First-principles data

HISS gives the S–vacancy complex (S(O)–V(Ga)) in beta-gallium oxide (on the 4-fold O-coordinated Ga site (mean Ga–O 1.84 Å) and the 4-fold Ga-coordinated O site (mean O–Ga 2.01 Å), magnetic moment 1 μB in the +2 charge state and 0 μB in the +1 state, metastable configuration for charges +2 and +1) (remark: it has rearranged away from the named sites; one charge is never the lowest (negative U); the same atoms are lower as another defect; such barriers missed their lab check, and real ones can be far lower) a classical electron capture barrier at charge +2 from the configuration coordinate diagram of 0.44 eV and a Marcus barrier height for electron trapping at the defect with charge +2 of 0.50 eV.
r2SCAN+rVV10 predicts that the etch step (*O)2(*SiCl)SiCl + Cl2(g) → (*O)2SiCl2 + *SiCl2 (Cl2 breaking the Si-Si dimer bond; O inserted in two of its back bonds) on Si(100)-(2×1), with one Cl on each dimer atom (1.18 nm² cell) has a new Si-Cl bond length in the product, shorter of two of 2.02 Å and a Si-Cl bond length formed in the reaction, product geometry, longer of two of 2.04 Å.
ωB97M-V/SMD//B3LYP-D4 gives CH₃C(O)OOH + Ge(GeH₃)(OGeH₃)₃ → CH₃COOH + Ge(OGeH₃)₄ (in water) (purely implicit solvation in pure water, undissociated molecules at 1 M) (remark: checked against only a few measurements) a Gibbs free energy of reaction at 25 °C of -371.0 kJ/mol and a reaction energy (electronic, no ZPE or thermal corrections) of -374.8 kJ/mol.
ωB97M-V/SMD//B3LYP-D4 predicts that hydrolysis of Si-O in Si(OH)₂F-OH by water with H₃PO₄ assisting, in aqueous solution (3 extra explicit H2O, [etchant] = 1 M, associative pathway) (remark: this method missed its lab check) has a ΔG(separated reactants → reactant complex) at 25 °C of 17.5 kJ/mol, a G_rel of the 1st TS (forming Si–O bond, 25 °C, zero at separated reactants) of 35.1 kJ/mol, a Gibbs free energy of the first intermediate (adduct) relative to the separated reactants at 25 °C of 32.7 kJ/mol, a G_rel of intermediate 2 (adduct, 25 °C, reference: reactants at infinite separation) of 52.1 kJ/mol, a ΔG‡ for H transfer via TS3 measured from the separated reactants at 25 °C of 55.9 kJ/mol and a Gibbs energy of the third reaction intermediate (adduct) minus the summed Gibbs energies of the individual reactants at 25 °C of 34.7 kJ/mol.
r²SCAN gives B diffusion along the Σ11 (113)[1-10] symmetric tilt grain boundary in fcc Ir (remark: this method missed its lab check) a relative energy of substitutional B, referenced to the most stable B state there of 0.80 eV and an energy of the B interstitial relative to the lowest-energy B configuration there of 0.00 eV.
r2SCAN molecular dynamics predicts that the recoil ejection of HfCl2 from the surface of chlorine-modified monoclinic HfO₂(1̄11) (formerly bare, O substituted by 2 Cl, 5.3 per nm²) (HfCl₂ (bridging ligands included) given a 19.99 eV kick normal to and out of the surface, 4 Hf-O and 2 Cl-Hf bonds to the surface, Hf lying 5.73 Å below the top atom, 1.31 nm² lateral cell, 0 K, one MD run, desorbing fragment = kicked atoms with retained ligands, minus any fragments that broke loose) (remark: may be off, as the trajectory didn't conserve energy well) has a normal kinetic energy of the departing fragment at 363.38 fs of 1.77 eV, a normal kinetic energy of the departing fragment at 404.12 fs of 1.64 eV, a normal kinetic energy of the departing fragment at 448.19 fs of 1.68 eV and a normal kinetic energy of the departing fragment at 492.64 fs of 1.61 eV.
TASK on r2SCAN geometries predicts that InP (F-43m) with 6.25% of the In atoms replaced by Ca (1.2×10²¹ cm⁻³) (periodic doping, neutral charge state, lattice vectors held at pristine r2SCAN+rVV10 values, SOC off) (remark: not checked against measurements) has a no. of itinerant holes per dopant atom of 1.
HISS gives the S–Li complex (S(O)–Liᵢ) in low quartz (silica) (total spin moment of 1 μB in the 0 charge state and 0 μB in the -1 charge state) (remark: one charge is never the lowest (negative U)) a ΔQ in the one-dimensional configuration coordinate diagram (0/-1) of 5.79 amu^½ Å and a largest shift in atomic position between the relaxed 0 and -1 charge states of 0.44 Å.